DFT results

Formula, Space group, System, Functional, Result
TiMo3Si2C6, "P3m1, no. 156", "+1.5% uniaxial strain along [0001], other dimensions held", PBEsol, lowest optical phonon at the zone centre (negative if imaginary) 45.69 cm⁻¹
Hf3SnSe5Te3, P3m1, -, r2SCAN+rVV10, formation energy -1.1 eV per atom
MgZnSi2SbP3, "P1, no. 1", -, PBEsol, electron effective mass 0.28 electron masses
Ti4AsN2S, "P-6m2, no. 187", -, LDA, volume 12 Å³ per atom